LiLa3Mg2Ag3As6 [P1] | r2SCAN | atomic volume: 23.6 Å^3/atom
monoclinic Pb(CO3)2 [P21/c, No. 14] | r2SCAN | atomic volume: 12.0 Å^3/atom
tetragonal Ti3Al7 [P-4m2, No. 115] | r2SCAN | formation energy: -0.45 eV/atom
BaBeGeO4 [Pna21] | r2SCAN | formation energy: -2.62 eV/atom
triclinic Ir2SiO5 [P-1, No. 2] | HSE06 | calculated smallest valence-to-conduction band separation at the same k-point: 2.55 eV | calculated band gap including spin-orbit coupling: 2.54 eV | theoretical density: 9.42 g cm⁻³ | ΔE vs. competing phases: 260 meV per atom
monoclinic Li3Sr2CuSi2O8 [P2, No. 3] | HSE06 | calculated band gap including spin-orbit coupling: 3.95 eV
ScVFe2 [Fm-3m], (110) surface | r2SCAN | work function Φ: 3.93 eV
rhombohedral TlGa25SbAs25 [R3, No. 146] | r²SCANh | ΔE vs. competing phases: 21 meV per atom
rhombohedral scandium(III) telluride (Sc2Te3) [R-3, No. 148] | r²SCAN+rVV10 | elastic shear modulus: 28 GPa | modulus of elasticity in tension: 69 GPa
NaBiSiO5 [Pnma] | r2SCAN | net spin moment: 0.00 Bohr magnetons per atom
orthorhombic K2MgAu9(001) surface [Pmm2, No. 25] | RPBE (remark: on the KAu side of (001), with the saddle 0.50 eV below the gas) | RPBE energy barrier for dissociative chemisorption of O2(g): 0.00 eV
trigonal BiV2Te3I [P3m1, No. 156] | r²SCAN+D4 | theoretical density: 6.57 g cm⁻³ | ΔE vs. competing phases: 28 meV per atom